Calculations on monoclinic OsLa4Si (C2/c, no. 15) with r2SCAN yield a shear modulus of 19 GPa and a Young's modulus of 49 GPa. Calculations on Zr4AgIn3 (I4/mmm) with r2SCAN yield a shear modulus of 40 GPa and a Young's modulus of 105 GPa. With r2SCAN, we obtain for cubic CuLi (Fd-3m, no. 227) a shear modulus of 19 GPa and a Young's modulus of 51 GPa. Measurements on TaS3 (orthorhombic, C2221) find a Young's modulus of 350 GPa (298 K, along chain axis, vibrating reed). Calculations on monoclinic TaS3 (P21/m) with r2SCAN+rVV10 yield a shear modulus of 32 GPa and a Young's modulus of 79 GPa. Calculations on monoclinic Ir2Ca2Si (C2/c, no. 15) with r2SCAN+rVV10 yield a shear modulus of 45 GPa and a Young's modulus of 119 GPa. Calculations on triclinic Pd2BiO4 (P-1, no. 2) with r2SCAN yield a shear modulus of 51 GPa and a Young's modulus of 131 GPa. Calculations on tetragonal OsRu8 (I4/mmm, no. 139) with r2SCAN yield a shear modulus of 204 GPa and a Young's modulus of 510 GPa. Calculations on Sc3Al5O12 (Ia-3d) with r2SCAN yield a shear modulus of 112 GPa and a Young's modulus of 282 GPa. Calculations on MgZr3O (Cmcm) with r2SCAN yield a shear modulus of 68 GPa and a Young's modulus of 168 GPa. Calculations on YGe2 (Cmcm) with r2SCAN yield a shear modulus of 50 GPa and a Young's modulus of 124 GPa. With r2SCAN, we obtain for Ca3CdS4 (P-43m) a shear modulus of 8 GPa and a Young's modulus of 23 GPa. With r2SCAN, we obtain for orthorhombic SnHf2Sc (Cmcm, no. 63) a shear modulus of 51 GPa and a Young's modulus of 130 GPa. Calculations on rhombohedral ZnMg4Te5 (R3m, no. 160) with r2SCAN+rVV10 yield a shear modulus of 15 GPa and a Young's modulus of 39 GPa. Calculations on Nd6NpO12 (R-3) with r2SCAN yield a shear modulus of 58 GPa and a Young's modulus of 152 GPa. Calculations on orthorhombic Cr2BaO6 (Cmcm, no. 63) with r2SCAN+U yield a shear modulus of 25 GPa and a Young's modulus of 63 GPa. Calculations on L21 AlTaNi2 with PBEsol yield a shear modulus of 62 GPa and a Young's modulus of 170 GPa. Calculations on CaAl2Si2-type BaMg2As2 (P-3m1) with r2SCAN yield a shear modulus of 37 GPa and a Young's modulus of 88 GPa. With r2SCAN, we obtain for cubic NbLi3O4 (I-43m, no. 217) a shear modulus of 65 GPa and a Young's modulus of 161 GPa. With r2SCAN, we obtain for A15 V3As (Pm-3n) a shear modulus of 117 GPa and a Young's modulus of 297 GPa. With r2SCAN, we obtain for tetragonal Sn7Fe5 (I4mm, no. 107) a shear modulus of 40 GPa and a Young's modulus of 99 GPa. With r2SCAN, we obtain for orthorhombic Pd13Fe3 (Amm2, no. 38) a shear modulus of 61 GPa and a Young's modulus of 164 GPa. Calculations on monoclinic GaCu2Na3O6 (C2/m, no. 12) with r2SCAN yield a shear modulus of 57 GPa and a Young's modulus of 139 GPa. Calculations on YVFe11 (Imm2) with r2SCAN yield a shear modulus of 79 GPa and a Young's modulus of 199 GPa. Calculations on monoclinic TiMgLa2O6 (P21/c, no. 14) with r2SCAN yield a shear modulus of 91 GPa and a Young's modulus of 229 GPa.